DFT results

Formula	System	Theory	Remark	Result
amorphous SiO₂ with 4.1 OH/nm²	reaction O-H* + O-B(OH)2* → (O)2B(OH)* + H2O (condensation; following O-H* + BCl3 → O-BCl2* + HCl and then O-BCl2* + H2O → O-BCl(OH)* + HCl and then O-BCl(OH)* + H2O → O-B(OH)2* + HCl; the grafted B is bonded to one O of the surface), surface cell area 1.45 nm²	transition-state theory on HSE06-D3(BJ)//r2SCAN+rVV10	not checked against measurements; one patch of a glass that a learned potential made	log10 of the rate constant of crossing the barrier in s⁻¹ (100 °C) 3.7; log10 of the rate constant of crossing the barrier in s⁻¹ (200 °C) 5.5; log10 of the rate constant of crossing the barrier in s⁻¹ (300 °C) 6.6; log10 of the rate constant of crossing the barrier in s⁻¹ (400 °C) 7.4
clean InAs(111)B-(2×2) surface	reaction AsH2C(CH3)3(g) → AsHC(CH3)3* + H* (dissociative adsorption) at two atoms of one trimer (bare As and bare As), surface cell area 1.92 nm²	transition-state theory on HSE06-D3(BJ)//r2SCAN+rVV10	r2SCAN+rVV10 missed its lab check on barriers	log10 of the rate constant of crossing the barrier in s⁻¹ (from the adsorbed state, 400 °C) -1.7; log10 of the rate constant of crossing the barrier in s⁻¹ (from the adsorbed state, 550 °C) 1.0; log10 of the rate constant of crossing the barrier in s⁻¹ (from the adsorbed state, 700 °C) 2.8
hydroxylated monoclinic ZrO₂(-111) with 2.3 terminal OH, 2.3 bridging OH and 2.3 H₂O per nm²	etch step HF(g) → F (on 1 Zr) + H (on 1 O) (HF splitting its H-F bond, starting over Zr and O), 1.33 nm² supercell	transition-state theory on RPBE//r2SCAN+rVV10	not checked against measurements	log10 of the rate constant of crossing the barrier in s⁻¹ (from the adsorbed state, 25 °C) 11.4; log10 of the rate constant of crossing the barrier in s⁻¹ (from the adsorbed state, 250 °C) 11.9; log10 of the rate constant of crossing the barrier in s⁻¹ (from the adsorbed state, 600 °C) 12.1
amorphous Si3N4 with 4.3 NH2 and 4.3 NH per nm²	etch step (*N)2(*NH)Si(NH2) + HF(g) + NH3(g) → (*N)2SiF(NH2)···*NH2 + NH3(g) (HF adding across the Si-N back bond (to *NH), with NH3 as the proton's relay), at the Si that starts bonded to N at 1.71, N at 1.71, N at 1.81 and N at 1.85 Å, 1.16 nm² cell	transition-state theory on rev-vdW-DF2//r2SCAN+rVV10	r2SCAN+rVV10 missed its lab check on barriers; a higher saddle may lie on the way; a lower path may exist; its edge-sharing tetrahedra may be unusually reactive; one patch of a glass that a learned potential made; one site of one small amorphous model; other bonds change too; the saddle covers only a later part of the step; the surface is metastable, as it has a lower form	log10 of the rate constant of crossing the barrier in s⁻¹ (from the adsorbed state, 25 °C) -3.0; log10 of the rate constant of crossing the barrier in s⁻¹ (from the adsorbed state, 250 °C) 3.6; log10 of the rate constant of crossing the barrier in s⁻¹ (from the adsorbed state, 600 °C) 7.0